Simulation summary

| formula | system | method | remark | result |
|---|---|---|---|---|
| P on N's site beside a vacancy of N in free-standing monolayer h-BN | - | r2SCAN+rVV10 | the conduction band edge is a weakly bound state; such values missed their lab check | (+/0) charge transition level below the CBM 4.04 eV; (0/−) charge transition level below the CBM 1.72 eV |
| interstitial oxygen in amorphous indium gallium zinc oxide (In:Ga:Zn = 10:1:1) | where, in charge state 0, a peroxide bond joins an O lying 2.12 Å from In and 2.15 Å from Ga to an O lying 2.17 and 2.18 Å from two In atoms | HISS | a learned potential made the glass; not checked against measurements, and a related check on crystals missed; a single hole may be bound too weakly; one site in one model; includes a lasting rearrangement of the glass; a lower form of another sort isn't counted | (−/2−) charge transition level below the CBM 1.34 eV; (−/2−) charge transition level above the VBM 1.57 eV |